formula, case, theory, remark, result
aqueous cleavage of the Hf-O bond of Hf(OH)3-OY(OH)2(H2O) (a cluster model of doped or mixed HfO2) by F⁻, "3 further explicit waters, etchant at 1 mol/L, a path on which the metal first binds the new group", ωB97M-V/SMD//B3LYP-D4, "this method missed its lab check; includes the metal's uptake of water; the metal may hold too few waters; forms with a further bridge, which can be much lower, were left out", "ΔG of the reactant complex vs. separated reactants (25 °C) -87.3 kJ mol⁻¹; activation free energy from the separated reactants to the first transition state (Hf–F bond formation) at 25 °C -54.7 kJ mol⁻¹; relative free energy of the pre-cleavage intermediate carrying a new non-aqua ligand on the metal (25 °C, sum of isolated reactants set to zero) -114.0 kJ mol⁻¹; ΔG_TS2 relative to the free reactants (Hf-O breaking, T = 25 °C) -61.2 kJ mol⁻¹; product-complex free energy at 25 °C, referenced to the free reactants -88.2 kJ mol⁻¹"
the aqueous cleavage of the Si-N bond of Si(OH)3-N(SiH3)2 (a cluster model of silicon nitride) by H3PO4 with H3O⁺, "3 further explicit waters, etchant at 1 mol/L, its parts already together, associative path", PBE0-D3(BJ)/SMD//B3LYP-D4, this method missed its lab check, "ΔG of the reactant complex vs. separated reactants (25 °C) 14.9 kJ mol⁻¹; activation free energy from the separated reactants to the first transition state (Si–O bond formation) at 25 °C 62.9 kJ mol⁻¹; free energy of the adduct intermediate relative to the isolated reactants at 25 °C 31.2 kJ mol⁻¹; ΔG_TS2 relative to the free reactants (Si-N breaking, T = 25 °C) 40.5 kJ mol⁻¹; product-complex free energy at 25 °C, referenced to the free reactants -16.7 kJ mol⁻¹"
NH3-aided attack of water that breaks the Ge–Ge bond of the Ge cluster model GeH2(OH)-GeH3 in the aqueous phase, "3 further explicit waters, etchant at 1 mol/L, associative path", r2SCAN-D4/SMD//B3LYP-D4, this method missed its lab check, "ΔG of the reactant complex vs. separated reactants (25 °C) 17.4 kJ mol⁻¹; free-energy difference at 25 °C (first intermediate, an adduct, minus separated reactants) 47.1 kJ mol⁻¹; G_rel of the second TS (Ge–Ge bond rupture, 25 °C, zero at the isolated reactants) 98.5 kJ mol⁻¹; free energy of intermediate 2, with the bond cleaved and a new group on the centre, relative to the isolated reactants at 25 °C 81.7 kJ mol⁻¹; ΔG(TS3, H transfer) vs. separated reactants at 25 °C 92.4 kJ mol⁻¹; product-complex free energy at 25 °C, referenced to the free reactants 12.9 kJ mol⁻¹"
"the aqueous cleavage of the Si-Si bond of SiF-Si at a corner of a ten-atom cage cut from silicon and capped with H, as on a (111) face (a cluster model of silicon) by acid hydrolysis with H3O⁺", "3 further explicit waters, etchant at 1 mol/L, associative path", PBE0-D3(BJ)/SMD//B3LYP-D4, "this method missed its lab check; a structure keeps a stray imaginary mode; probably too high, as the hydronium must stay beside the bond", ΔG of the reactant complex vs. separated reactants (25 °C) 32.9 kJ mol⁻¹
"Si-H bond oxidation by H2O2 together with NH3 in water, with the SiH2(SiH3)-H cluster representing silicon", "3 further explicit waters, etchant at 1 mol/L, its parts already together, multistep oxidation", r2SCAN-D4/SMD//B3LYP-D4, this method missed its lab check, "ΔG of the reactant complex vs. separated reactants (25 °C) 28.5 kJ mol⁻¹; activation free energy from the separated reactants to the first transition state (Si–O bond formation) at 25 °C 57.6 kJ mol⁻¹; free energy of the adduct intermediate relative to the isolated reactants at 25 °C 51.7 kJ mol⁻¹; TS2 free energy at 25 °C referenced to infinitely separated reactants (H-O bond making, Si-H and O-O bond breaking) 66.8 kJ mol⁻¹; product-complex free energy at 25 °C, referenced to the free reactants -392.1 kJ mol⁻¹"
aqueous oxidation of the Si-B bond of Si(OH)3-BH3⁻ (a cluster model of boron-doped silicon) by HO2⁻, "3 further explicit waters, etchant at 1 mol/L, one-step oxidation", ωB97M-V/C-PCM//B3LYP-D4, this method missed its lab check; continuum solvation is poor at so high a charge, "ΔG of the reactant complex vs. separated reactants (25 °C) 11.1 kJ mol⁻¹; TS free energy vs. isolated reactants (Si-O and B-O made, Si-B and O-O broken, with H transfer) at 25 °C 87.9 kJ mol⁻¹; product-complex free energy at 25 °C, referenced to the free reactants -487.3 kJ mol⁻¹"
the aqueous cleavage of the Zn-S bond of Zn(OH)(H2O)2-SH (a cluster model of ZnS) by HBr, "3 further explicit waters, etchant at 1 mol/L, its parts already together, direct path with no adduct", LC-ωPBE-D3(BJ)/SMD//B3LYP-D4, this method missed its lab check; includes the metal's uptake of water; the metal may hold too few waters, "ΔG of the reactant complex vs. separated reactants (25 °C) -55.6 kJ mol⁻¹; activation free energy with respect to the isolated reactants at 25 °C (Zn–Br formation with Zn–S scission) -7.0 kJ mol⁻¹; product-complex free energy at 25 °C, referenced to the free reactants -13.8 kJ mol⁻¹"
Si–H bond-breaking reaction of the model silicon cluster Si(SiH3)3-H with water in the aqueous phase, "no further explicit waters, etchant at 1 mol/L, direct path with no adduct", ωB97M-V/C-PCM//B3LYP-D4, this method missed its lab check, "ΔG of the reactant complex vs. separated reactants (25 °C) 16.0 kJ mol⁻¹; ΔG_TS relative to the free reactants at 25 °C (Si–O formed, Si–H broken, H transferred) 188.3 kJ mol⁻¹; product-complex free energy at 25 °C, referenced to the free reactants -24.7 kJ mol⁻¹"
OH⁻-induced splitting of Ge(OH)3-OGe(OH)3 (GeO2 model cluster) at its Ge–O bond under aqueous conditions, "4 further explicit waters, etchant at 1 mol/L, associative path", r2SCAN-D4/SMD//B3LYP-D4, this method missed its lab check, "ΔG of the reactant complex vs. separated reactants (25 °C) -36.1 kJ mol⁻¹; G_rel of the Ge–O bond-forming, H-transfer transition state TS1 (25 °C, zero at separated reactants) -25.6 kJ mol⁻¹; free energy of the adduct intermediate relative to the isolated reactants at 25 °C -40.8 kJ mol⁻¹; ΔG_TS2 relative to the free reactants (Ge-O breaking, T = 25 °C) -9.8 kJ mol⁻¹; product-complex free energy at 25 °C, referenced to the free reactants -36.4 kJ mol⁻¹"
the aqueous cleavage of the Si-O bond of Si(OH)F2-OSiH3 (a cluster model of SiO2) by OH⁻, "1 further explicit water, etchant at 1 mol/L, associative path", DLPNO-CCSD(T)/CBS//B3LYP-D4 plus ωB97M-V/SMD solvation, "this method missed its lab check; with so few waters the separated reactants lie too high, so the etchant seems too reactive", "ΔG of the reactant complex vs. separated reactants (25 °C) -64.3 kJ mol⁻¹; ΔG‡(TS1) relative to separated reactants (Si–O formation + 2 H transfers, 25 °C) 4.2 kJ mol⁻¹; free energy of the adduct intermediate relative to the isolated reactants at 25 °C -83.2 kJ mol⁻¹; free-energy change from the separated reactants to the second transition state (Si–O bond scission accompanied by hydrogen transfer) at 25 °C -19.1 kJ mol⁻¹; product-complex free energy at 25 °C, referenced to the free reactants -71.7 kJ mol⁻¹"
N(CH3)4⁺-assisted Si–Ge cleavage by aqueous OH⁻ in the Si(GeH3)3-GeH3 model of SiGe, "3 further explicit waters, etchant at 1 mol/L, its parts already together, associative path", PBE0-D3(BJ)/SMD//B3LYP-D4, this method missed its lab check, "ΔG of the reactant complex vs. separated reactants (25 °C) 24.9 kJ mol⁻¹; activation free energy from the separated reactants to the first transition state (Si–O bond formation) at 25 °C 49.5 kJ mol⁻¹; free-energy difference at 25 °C (first intermediate, an adduct, minus separated reactants) 37.7 kJ mol⁻¹; free energy of intermediate 2, with the bond cleaved and a new group on the centre, relative to the isolated reactants at 25 °C 29.7 kJ mol⁻¹; ΔG(TS3, H transfer) vs. separated reactants at 25 °C 32.5 kJ mol⁻¹; product-complex free energy at 25 °C, referenced to the free reactants -27.1 kJ mol⁻¹"
aqueous-phase rupture of the Si–O linkage by the HF/H3O⁺ pair in aluminum silicate modeled as the cluster Si(OH)3-OAl(OH)2(H2O), "3 further explicit waters, etchant at 1 mol/L, its parts already together, associative path", ωB97M-V/C-PCM//B3LYP-D4, "this method missed its lab check; includes the metal's uptake of water; the metal may hold too few waters; forms with a further bridge, which can be much lower, were left out", "ΔG of the reactant complex vs. separated reactants (25 °C) -75.3 kJ mol⁻¹; activation free energy from the separated reactants to the first transition state (Si–F bond formation) at 25 °C -26.1 kJ mol⁻¹; free-energy difference at 25 °C (first intermediate, an adduct, minus separated reactants) -34.7 kJ mol⁻¹; G(TS2, 2 H transfers) − G(separated reactants) at 25 °C -18.2 kJ mol⁻¹; second-intermediate free energy referenced to the free reactants (adduct, 25 °C) -63.0 kJ mol⁻¹; Gibbs energy ΔG of the Si–O bond-breaking transition state TS3 at 25 °C referenced to infinitely separated reactants -27.8 kJ mol⁻¹"
Si–Si bond cleavage in the silicon cluster model SiH(OH)2-SiH3 by OH⁻ in the presence of N(CH3)4⁺ in aqueous solution, "3 further explicit waters, etchant at 1 mol/L, its parts already together, associative path", LC-ωPBE-D3(BJ)/SMD//B3LYP-D4, this method missed its lab check, "ΔG of the reactant complex vs. separated reactants (25 °C) -20.7 kJ mol⁻¹; free-energy difference at 25 °C (first intermediate, an adduct, minus separated reactants) 5.7 kJ mol⁻¹; G_rel of the second TS (Si–Si bond rupture, 25 °C, zero at the isolated reactants) 25.1 kJ mol⁻¹; free energy of intermediate 2, with the bond cleaved and a new group on the centre, relative to the isolated reactants at 25 °C -13.5 kJ mol⁻¹; ΔG(TS3, H transfer) vs. separated reactants at 25 °C -11.0 kJ mol⁻¹; product-complex free energy at 25 °C, referenced to the free reactants -116.7 kJ mol⁻¹"
cleavage of the Si-N bond in SiF3-N(SiH3)2 (a Si3N4 model cluster) by aqueous F⁻, "no further explicit waters, etchant at 1 mol/L, associative path", DLPNO-CCSD(T)/CBS//B3LYP-D4 plus ωB97M-V/SMD solvation, "this method missed its lab check; with so few waters the separated reactants lie too high, so the etchant seems too reactive", "ΔG of the reactant complex vs. separated reactants (25 °C) 19.7 kJ mol⁻¹; activation free energy from the separated reactants to the first transition state (Si–F bond formation) at 25 °C 24.0 kJ mol⁻¹; free energy of the adduct intermediate relative to the isolated reactants at 25 °C -116.0 kJ mol⁻¹; product-complex free energy at 25 °C, referenced to the free reactants 40.0 kJ mol⁻¹"
"OH⁻(aq) cleavage of the Si-B linkage in SiF3-BH3⁻, a cluster representing boron-doped silicon", "3 further explicit waters, etchant at 1 mol/L, associative path", ωB97M-V/C-PCM//B3LYP-D4, this method missed its lab check; continuum solvation is poor at so high a charge, "ΔG of the reactant complex vs. separated reactants (25 °C) 46.0 kJ mol⁻¹; activation free energy from the separated reactants to the first transition state (Si–O bond formation) at 25 °C 69.1 kJ mol⁻¹; free-energy difference at 25 °C (first intermediate, an adduct, minus separated reactants) 28.8 kJ mol⁻¹; Gibbs free energy change from the isolated reactants to the second transition state (hydrogen transfer) at 25 °C 121.3 kJ mol⁻¹; second-intermediate free energy referenced to the free reactants (adduct, 25 °C) 22.1 kJ mol⁻¹; ΔG(TS3, H transfer) vs. separated reactants at 25 °C 20.7 kJ mol⁻¹"
cleavage of the W–O bond by aqueous F⁻ in the WO2(OH)-OWO2OH cluster model of WO3, "2 further explicit waters, etchant at 1 mol/L, a path on which the metal first binds the new group", PBE0-D3(BJ)/SMD//B3LYP-D4, "this method missed its lab check; includes the metal's uptake of water; the metal may hold too few waters; forms with a further bridge, which can be much lower, were left out", "ΔG of the reactant complex vs. separated reactants (25 °C) -55.9 kJ mol⁻¹; activation free energy from the separated reactants to the first transition state (W–F bond formation) at 25 °C -38.1 kJ mol⁻¹; relative free energy of the pre-cleavage intermediate carrying a new non-aqua ligand on the metal (25 °C, sum of isolated reactants set to zero) -79.0 kJ mol⁻¹; free-energy change from the separated reactants to the second transition state (W–O bond scission accompanied by hydrogen transfer) at 25 °C -45.7 kJ mol⁻¹; product-complex free energy at 25 °C, referenced to the free reactants -60.0 kJ mol⁻¹"
HF2⁻-induced splitting of Si(OH)2F-OSi(OH)3 (SiO2 model cluster) at its Si–O bond under aqueous conditions, "6 further explicit waters, etchant at 1 mol/L, associative path", r2SCAN-D4/SMD//B3LYP-D4, this method missed its lab check, "ΔG of the reactant complex vs. separated reactants (25 °C) -22.6 kJ mol⁻¹; G_rel of the Si–F bond-forming, H-transfer transition state TS1 (25 °C, zero at separated reactants) 20.5 kJ mol⁻¹; free energy of the adduct intermediate relative to the isolated reactants at 25 °C -6.5 kJ mol⁻¹; free-energy change from the separated reactants to the second transition state (Si–O bond scission accompanied by hydrogen transfer) at 25 °C 19.1 kJ mol⁻¹; product-complex free energy at 25 °C, referenced to the free reactants -20.7 kJ mol⁻¹"
Si–O bond-breaking reaction of the HF2⁻ anion with the silylated oxide or low-κ film model cluster Si(OH)3-OSi(CH3)3 in water, "3 further explicit waters, etchant at 1 mol/L, associative path", r2SCAN-D4/SMD//B3LYP-D4, this method missed its lab check, "ΔG of the reactant complex vs. separated reactants (25 °C) -0.2 kJ mol⁻¹; G_rel of the Si–F bond-forming, H-transfer transition state TS1 (25 °C, zero at separated reactants) 86.3 kJ mol⁻¹; free energy of the adduct intermediate relative to the isolated reactants at 25 °C 37.8 kJ mol⁻¹; product-complex free energy at 25 °C, referenced to the free reactants -2.4 kJ mol⁻¹"
"aqueous reaction Si(OH)3-NH2 + OH⁻ (Si–N scission, SiN_x cluster model)", "2 further explicit waters, etchant at 1 mol/L, associative path", PBE0-D3(BJ)/SMD//B3LYP-D4, this method missed its lab check, "ΔG of the reactant complex vs. separated reactants (25 °C) -9.2 kJ mol⁻¹; activation free energy from the separated reactants to the first transition state (Si–O bond formation) at 25 °C 42.1 kJ mol⁻¹; free-energy difference at 25 °C (first intermediate, an adduct, minus separated reactants) 12.3 kJ mol⁻¹; Gibbs free energy change from the isolated reactants to the second transition state (hydrogen transfer) at 25 °C 21.0 kJ mol⁻¹; second-intermediate free energy referenced to the free reactants (adduct, 25 °C) 0.6 kJ mol⁻¹; ΔG(TS3, H transfer) vs. separated reactants at 25 °C 3.3 kJ mol⁻¹"
"aqueous cleavage of the Si-O bond of Si-OH at a corner of the cube Si8O12, whose other corners bear H (a cluster model of SiO2) by water", "3 further explicit waters, in pure water, associative path", LC-ωPBE-D3(BJ)/SMD//B3LYP-D4, this method missed its lab check, "ΔG of the reactant complex vs. separated reactants (25 °C) 15.1 kJ mol⁻¹; activation free energy from the separated reactants to the first transition state (Si–O bond formation) at 25 °C 57.9 kJ mol⁻¹; free-energy difference at 25 °C (first intermediate, an adduct, minus separated reactants) 54.6 kJ mol⁻¹; second-intermediate free energy referenced to the free reactants (adduct, 25 °C) 93.1 kJ mol⁻¹; Gibbs free energy of the third intermediate (adduct) relative to the separated reactants at 25 °C 52.3 kJ mol⁻¹; fourth transition-state free energy with respect to infinitely separated reactants (silicon–oxygen bond cleavage, 25 °C) 59.4 kJ mol⁻¹"
the aqueous cleavage of the Si-N bond of Si(NH2)2F-NHSiH3 (a cluster model of silicon nitride) by HF2⁻ with NH4⁺, "3 further explicit waters, etchant at 1 mol/L, its parts already together, associative path", ωB97M-V/C-PCM//B3LYP-D4, this method missed its lab check, "ΔG of the reactant complex vs. separated reactants (25 °C) 34.7 kJ mol⁻¹; free-energy difference at 25 °C (first intermediate, an adduct, minus separated reactants) -15.9 kJ mol⁻¹; second-intermediate free energy referenced to the free reactants (adduct, 25 °C) -9.0 kJ mol⁻¹; Gibbs free energy of TS3 (Si-O bond formation) relative to the separated reactants at 25 °C 3.1 kJ mol⁻¹; Gibbs free energy of the third intermediate (adduct) relative to the separated reactants at 25 °C -45.5 kJ mol⁻¹"
aqueous cleavage of the Si-N bond of SiCl(OH)2-NHSiH3 (a cluster model of nitride with leftover Cl) by H2F3⁻, "3 further explicit waters, etchant at 1 mol/L, associative path", ωB97M-V/C-PCM//B3LYP-D4, this method missed its lab check, "ΔG of the reactant complex vs. separated reactants (25 °C) 10.3 kJ mol⁻¹; G_rel of the Si–F bond-forming, H-transfer transition state TS1 (25 °C, zero at separated reactants) 38.1 kJ mol⁻¹; free-energy difference at 25 °C (first intermediate, an adduct, minus separated reactants) -2.5 kJ mol⁻¹; Gibbs free energy change from the isolated reactants to the second transition state (hydrogen transfer) at 25 °C 17.5 kJ mol⁻¹; second-intermediate free energy referenced to the free reactants (adduct, 25 °C) -18.7 kJ mol⁻¹; Gibbs energy ΔG of the Si–N bond-breaking transition state TS3 at 25 °C referenced to infinitely separated reactants -2.8 kJ mol⁻¹"
splitting of the silicon model compound SiH(SiH3)2-SiH3 at the Si-Si bond by the F⁻ anion in water, "6 further explicit waters, etchant at 1 mol/L, direct path with no adduct", r2SCAN-D4/SMD//B3LYP-D4, this method missed its lab check, "ΔG of the reactant complex vs. separated reactants (25 °C) 27.8 kJ mol⁻¹; relative free energy of the post-cleavage intermediate carrying a new group on its center (25 °C, sum of isolated reactants set to zero) 110.2 kJ mol⁻¹; Gibbs free energy of TS2 (Si–O bond formation and 2 H transfers) relative to the separated reactants at 25 °C 112.6 kJ mol⁻¹; product-complex free energy at 25 °C, referenced to the free reactants -3.9 kJ mol⁻¹"
"aqueous cleavage of the Si-O bond of Si-OH at a corner of the cage Si4O6, whose other corners bear H (a cluster model of SiO2) by HF", "3 further explicit waters, etchant at 1 mol/L, associative path", ωB97M-V/C-PCM//B3LYP-D4, this method missed its lab check, ΔG of the reactant complex vs. separated reactants (25 °C) 24.2 kJ mol⁻¹; Gibbs energy ΔG of the Si–O bond-breaking transition state TS3 at 25 °C referenced to infinitely separated reactants 38.0 kJ mol⁻¹
F⁻-induced Si-Ge bond rupture with NH4⁺ present in the SiH3-GeH3 cluster model of SiGe in aqueous media, "3 further explicit waters, etchant at 1 mol/L, its parts already together, associative path", DLPNO-CCSD(T)/CBS//B3LYP-D4 plus ωB97M-V/SMD solvation, this method missed its lab check, "ΔG of the reactant complex vs. separated reactants (25 °C) 34.6 kJ mol⁻¹; activation free energy from the separated reactants to the first transition state (Si–F bond formation) at 25 °C 75.9 kJ mol⁻¹; free-energy difference at 25 °C (first intermediate, an adduct, minus separated reactants) 53.1 kJ mol⁻¹; free energy of intermediate 2, with the bond cleaved and a new group on the centre, relative to the isolated reactants at 25 °C 69.2 kJ mol⁻¹; ΔG(INT3) vs. separated reactants (bond broken, new group on the center, 25 °C) 71.3 kJ mol⁻¹; G_rel of the 4th TS (H transfer, 25 °C, zero at separated reactants) 84.1 kJ mol⁻¹"
the aqueous oxidation of the Si-H bond of SiF3-H by H2O2 with F⁻, "3 further explicit waters, etchant at 1 mol/L, its parts already together, multistep oxidation", r2SCAN-D4/SMD//B3LYP-D4, this method missed its lab check, "ΔG of the reactant complex vs. separated reactants (25 °C) 16.1 kJ mol⁻¹; free-energy difference at 25 °C (first intermediate, an adduct, minus separated reactants) -1.7 kJ mol⁻¹; free energy of the second transition state (Si–O bond formation and hydrogen transfer) with respect to the isolated reactants at 25 °C 22.7 kJ mol⁻¹; second-intermediate free energy referenced to the free reactants (adduct, 25 °C) -2.1 kJ mol⁻¹; Gibbs energy ΔG of the Si–O bond-breaking transition state TS3 at 25 °C referenced to infinitely separated reactants 5.5 kJ mol⁻¹; Gibbs free energy of the third intermediate (adduct) relative to the separated reactants at 25 °C -8.8 kJ mol⁻¹"
Si-Ge bond-breaking step in wet etching of SiGe (modeled by the SiH2(GeH3)-GeH3 cluster) by liquid water, "2 further explicit waters, in pure water, direct path with no adduct", LC-ωPBE-D3(BJ)/SMD//B3LYP-D4, this method missed its lab check, "ΔG of the reactant complex vs. separated reactants (25 °C) 18.8 kJ mol⁻¹; relative free energy of the post-cleavage intermediate carrying a new group on its center (25 °C, sum of isolated reactants set to zero) 125.6 kJ mol⁻¹; product-complex free energy at 25 °C, referenced to the free reactants -24.9 kJ mol⁻¹"
HF2⁻-induced splitting of Si(OH)3-OSiH3 (SiO2 model cluster) at its Si–O bond under aqueous conditions, "6 further explicit waters, etchant at 1 mol/L, associative path", PBE0-D3(BJ)/SMD//B3LYP-D4, this method missed its lab check, "ΔG of the reactant complex vs. separated reactants (25 °C) 1.0 kJ mol⁻¹; activation free energy from the separated reactants to the first transition state (Si–F bond formation) at 25 °C 54.6 kJ mol⁻¹; free energy of the adduct intermediate relative to the isolated reactants at 25 °C 31.8 kJ mol⁻¹; free-energy change from the separated reactants to the second transition state (Si–O bond scission accompanied by hydrogen transfer) at 25 °C 51.7 kJ mol⁻¹; product-complex free energy at 25 °C, referenced to the free reactants 8.1 kJ mol⁻¹"
aqueous cleavage of the Si-O bond of Si(OH)3-OB(OH)3⁻ (a cluster model of borosilicate glass) by OH⁻ with N(CH3)4⁺, "3 further explicit waters, etchant at 1 mol/L, its parts already together, associative path", PBE0-D3(BJ)/SMD//B3LYP-D4, this method missed its lab check, "ΔG of the reactant complex vs. separated reactants (25 °C) -14.5 kJ mol⁻¹; G_rel of the Si–O bond-forming, H-transfer transition state TS1 (25 °C, zero at separated reactants) 59.2 kJ mol⁻¹; free energy of the adduct intermediate relative to the isolated reactants at 25 °C 39.6 kJ mol⁻¹; free-energy change from the separated reactants to the second transition state (Si–O bond scission accompanied by hydrogen transfer) at 25 °C 46.6 kJ mol⁻¹; product-complex free energy at 25 °C, referenced to the free reactants -6.7 kJ mol⁻¹"
aqueous H2O2 with F⁻ oxidizing the Ge-Ge bond of the germanium model cluster Ge(GeH3)2(OH)-GeH3, "3 further explicit waters, etchant at 1 mol/L, its parts already together, multistep oxidation", LC-ωPBE-D3(BJ)/SMD//B3LYP-D4, this method missed its lab check, "ΔG of the reactant complex vs. separated reactants (25 °C) 8.0 kJ mol⁻¹; free energy of the adduct intermediate relative to the isolated reactants at 25 °C 76.4 kJ mol⁻¹; ΔG(TS2) vs. separated reactants (Ge–O formation, Ge–Ge and O–O scission, H transfer, 25 °C) 151.6 kJ mol⁻¹; product-complex free energy at 25 °C, referenced to the free reactants -351.5 kJ mol⁻¹"
the aqueous cleavage of the Si-Si bond of SiF-Si across the dimer of a nine-atom cage cut from Si(100) and capped with H (a cluster model of silicon) by water, "3 further explicit waters, in pure water, associative path", ωB97M-V/SMD//B3LYP-D4, this method missed its lab check, "ΔG of the reactant complex vs. separated reactants (25 °C) 22.3 kJ mol⁻¹; G_rel of the Si–O bond-forming, H-transfer transition state TS1 (25 °C, zero at separated reactants) 76.6 kJ mol⁻¹; free-energy difference at 25 °C (first intermediate, an adduct, minus separated reactants) 61.6 kJ mol⁻¹; G_rel of the second TS (Si–Si bond rupture, 25 °C, zero at the isolated reactants) 65.9 kJ mol⁻¹; free energy of intermediate 2, with the bond cleaved and a new group on the centre, relative to the isolated reactants at 25 °C 58.2 kJ mol⁻¹; free energy of the third transition state (2 hydrogen transfers) relative to the isolated reactants at 25 °C 63.9 kJ mol⁻¹"
the aqueous cleavage of the Si-N bond of Si(NH2)3-NH2 (a cluster model of silicon nitride) by HF, "2 further explicit waters, etchant at 1 mol/L, associative path", LC-ωPBE-D3(BJ)/SMD//B3LYP-D4, this method missed its lab check, "ΔG of the reactant complex vs. separated reactants (25 °C) -7.4 kJ mol⁻¹; activation free energy from the separated reactants to the first transition state (Si–F bond formation) at 25 °C 4.3 kJ mol⁻¹; free-energy difference at 25 °C (first intermediate, an adduct, minus separated reactants) -45.8 kJ mol⁻¹; second-intermediate free energy referenced to the free reactants (adduct, 25 °C) -45.5 kJ mol⁻¹; ΔG_TS2 relative to the free reactants (Si-N breaking, T = 25 °C) -25.2 kJ mol⁻¹; product-complex free energy at 25 °C, referenced to the free reactants -92.9 kJ mol⁻¹"